Simulation summary

r²SCAN+rVV10 run on clean Si(001)-(2×1), reaction GeH4(g) → GeH3* + H* (dissociative adsorption; GeH3 goes to the P atom and H to the Si atom) at the two atoms of one dimer (bare Si and bare P), 2.36 nm² surface cell finished: change in activation energy on including ZPE, with the adsorbed state as the initial state = -0.02 eV, ZPE(TS) − ZPE(separated reactants) = 0.00 eV, ZPE shift of the initial-state adsorption energy (before reaction) = 0.02 eV, ΔE_ZPE of the product state, referenced to the separated reactants = 0.06 eV
r²SCAN+rVV10 run on otherwise clean Si(001)-2×1, with its top layer of Ge, reaction In(CH3)2* → InCH3* + CH3* (decomposition of an adsorbed fragment; the group's CH3 moves to a surface Ge atom that is three or more bonds from its site, and its In atom bonds to a surface Ge atom that is two bonds from its site) at the two atoms of one dimer (Ge-In(CH3)2 and Ge-CH3), 2.36 nm² cell finished: zero-point correction to the activation barrier = -0.01 eV
r²SCAN+rVV10 run on otherwise H-covered Ge(110), reaction NH3(g) → NH2* + H* (dissociative adsorption) at two bonded surface atoms (bare Ge and bare Ge), 1.36 nm² cell finished: change in activation energy on including ZPE, with the adsorbed state as the initial state = -0.20 eV, ZPE(TS) − ZPE(separated reactants) = -0.07 eV, ZPE shift of the initial-state adsorption energy (before reaction) = 0.13 eV, ΔE_ZPE of the product state, referenced to the separated reactants = -0.03 eV
r²SCAN+rVV10 run on bare Ru(0001), reaction MoCl5 → MoCl4* + Cl* (dissociative adsorption), 1.01 nm² cell finished: change in activation energy on including ZPE, with the adsorbed state as the initial state = -0.02 eV, ZPE(TS) − ZPE(separated reactants) = 0.01 eV, ZPE shift of the initial-state adsorption energy (before reaction) = 0.03 eV
r²SCAN+rVV10 run on H-precovered GaN(0001), reaction GaCl(g) + H* → GaHCl* (insertion in a surface bond) at a surface Ga atom, three-quarters of the surface atoms H-terminated, A = 1.05 nm² per cell finished: change in activation energy on including ZPE, with the adsorbed state as the initial state = -0.02 eV, ZPE(TS) − ZPE(separated reactants) = 0.01 eV, ZPE shift of the initial-state adsorption energy (before reaction) = 0.03 eV, ΔE_ZPE of the product state, referenced to the separated reactants = 0.04 eV
r²SCAN+rVV10 run on 5-coordinate surface site on α-AlF3(01-12), ligand transfer F* + BBr3 → Br* + BFBr2, which hands Br to a top Al atom (originally bonded to 5 F), 1.92 nm² surface cell finished: ZPE(TS) − ZPE(adsorbed state) = -0.01 eV, ΔZPE of the transition state relative to the separated reactants = 0.03 eV, zero-point energy change upon adsorption prior to reaction = 0.04 eV
r²SCAN+rVV10 run on clean Si(001)-(2×1) apart from the reaction site, reaction Ge2H5* → GeH2* + GeH3* (decomposition of an adsorbed fragment; the group's GeH3 moves to a surface Si atom that is bonded to its site, and its Ge atom bonds to a surface Si atom that is bonded to its site) at neighbouring atoms of two dimers in one row (Si-Ge2H5 and Si-H), 2.36 nm² surface cell finished: zero-point correction to the activation barrier = -0.02 eV
r²SCAN+rVV10 run on low-cristobalite SiO2(101) surface with 4.9 F per 100 Å², etch step (*O)2SiF2 + HF(g) → (*O)SiF3 + *OH (HF breaking the Si-O back bond; once the site has reacted with 1 HF), 1.63 nm² surface cell finished: ΔE_ZPE, adsorbed reactant to TS = -0.05 eV, ΔZPE (separated reactants → TS) = 0.01 eV, zero-point energy term in the adsorption energy of the pre-reaction complex = 0.06 eV, vibrational zero-point correction to the product energy with respect to the infinitely separated reactants = 0.10 eV
r²SCAN+rVV10 run on clean surface of amorphous InGaZnO4, etch step (*F)2(*O)2(*OH)GaF → the surface without it + GaF3(g) (GaF3 leaving; once the site has reacted with 3 HF), 1.16 nm² surface cell (remark: one patch of a glass that a learned potential made; other bonds change too; the saddle covers only part of the step; the saddle may be that of another motion) finished: zero-point correction to the activation barrier = -0.03 eV
r²SCAN+rVV10 run on Nb(110) with a terrace F coverage of 7.3 nm⁻², etch step *NbOF + *F → NbOF2(g) (the Nb is an adatom, and takes F from the terrace), 1.23 nm² surface cell finished: zero-point correction to the activation barrier = -0.03 eV
r²SCAN+rVV10 run on pristine wurtzite ZnO(10-10), ligand transfer O* + NbCl5 → O-NbCl4* + Cl*, which hands Cl to a top Zn atom (originally bonded to 3 O), 1.34 nm² surface cell finished: ZPE(TS) − ZPE(adsorbed state) = -0.01 eV, ΔZPE of the transition state relative to the separated reactants = 0.02 eV, zero-point energy change upon adsorption prior to reaction = 0.03 eV, zero-point contribution to the reaction energy, referenced to the separated reactants and taken to the product = 0.02 eV
r²SCAN+rVV10 run on hydroxylated m-HfO2(-111) (2.3 terminal OH nm⁻², 2.3 bridging OH nm⁻²), reaction O-H* + O-MoO2Cl* → (O)2MoO2* + HCl (later ligand exchange; following O-H* + MoO2Cl2 → O-MoO2Cl* + HCl; the grafted Mo is bonded to two O of the surface), 1.31 nm² surface cell (remark: the saddle may be that of another motion) finished: zero-point correction to the activation barrier = -0.13 eV
r²SCAN+rVV10 run on bare Mo(110), reaction CoCp(CO)2 → Co(C5H5)(CO)* + CO* (dissociative adsorption), 1.12 nm² cell finished: change in activation energy on including ZPE, with the adsorbed state as the initial state = -0.03 eV, ZPE(TS) − ZPE(separated reactants) = -0.10 eV, ZPE shift of the initial-state adsorption energy (before reaction) = -0.06 eV, ΔE_ZPE of the product state, referenced to the separated reactants = -0.08 eV
r²SCAN+rVV10 run on adsorbate-free MgO(100), etch step CH2F2(g) → CH2F (on 1 Mg and 1 O) + F (on 1 Mg) (CH2F2 breaking its C-F bond), 1.41 nm² surface cell finished: ΔE_ZPE, adsorbed reactant to TS = -0.06 eV, ΔZPE (separated reactants → TS) = -0.03 eV, zero-point energy term in the adsorption energy of the pre-reaction complex = 0.03 eV, vibrational zero-point correction to the product energy with respect to the infinitely separated reactants = 0.03 eV
r²SCAN+rVV10 run on hydroxylated monoclinic-phase ZrO2 (-111), bridging OH site density 4.5 per nm², reaction O-Zr(NEtMe)3* + H2O → O-Zr(NEtMe)2(OH)* + HNEtMe (co-reactant's ligand exchange; following O-H* + Zr(NEtMe)4 → O-Zr(NEtMe)3* + HNEtMe; the grafted Zr is bonded to two O of the surface), 1.33 nm² surface cell finished: change in activation energy on including ZPE, with the adsorbed state as the initial state = -0.10 eV, ZPE(TS) − ZPE(separated reactants) = 0.03 eV, ZPE shift of the initial-state adsorption energy (before reaction) = 0.13 eV, difference in zero-point energy between the separated products and the separated reactants (products minus reactants) = 0.06 eV
r²SCAN+rVV10 run on hydroxylated bixbyite Y2O3(111), with 3.1 bridging OH per nm², reaction O-H* + SiMe3(NMe2) → O-SiMe3* + HNMe2 (first ligand exchange), 1.94 nm² cell finished: change in activation energy on including ZPE, with the adsorbed state as the initial state = -0.02 eV, ZPE(TS) − ZPE(separated reactants) = 0.00 eV, ZPE shift of the initial-state adsorption energy (before reaction) = 0.02 eV, difference in zero-point energy between the separated products and the separated reactants (products minus reactants) = 0.06 eV